Calculated properties

We ran PBE on ScGaO3 (R32) (-1.2% biaxial strain in the (0001) plane) and found that its lattice constant a is 5.138 Å, its lattice constant c is 14.24 Å, its density is 4.980 g/cm³, its mean distance to the nearest neighbour is 1.999 Å, its shortest distance from O to its first shell of neighbours is 1.971 Å and its longest distance from O to its first shell of neighbours is 2.207 Å.
We ran PBE+D3(BJ) on InGaAl₂Se₆ (No. 164) and found that its lattice constant a is 3.852 Å, its lattice constant c is 18.33 Å, its density is 5.022 g/cm³, its mean distance to the nearest neighbour is 2.526 Å, its shortest distance from Al to its first shell of neighbours is 2.380 Å and its longest distance from Al to its first shell of neighbours is 2.439 Å.
We ran PBE+U on BaMn₂F₇ (No. 15) and found that its lattice constant a is 11.03 Å, its lattice constant b is 10.06 Å, its lattice constant c is 5.934 Å and its β of the conventional cell is 118.6 °.
When AuGaTe2 (P4/nmm) is calculated with PBE, the lattice constant a is 4.135 Å, the lattice constant c is 11.67 Å, the density is 8.687 g/cm³ and the mean distance to the nearest neighbour is 2.888 Å.